DFT results

Compound & Symmetry & Case & Theory & a-axis κph within one 100 nm crystallite [W/mK] & b-axis lattice thermal conductivity of a single 100 nm grain [W/mK] & Lattice contribution to the thermal conductivity along c within one grain of size 100 nm [W/mK] \\
\hline
Ba2InAlSe5 & Cmc21 & for T = 300 K & r2SCAN+rVV10 & 1.3 & 0.42 & 0.60 \\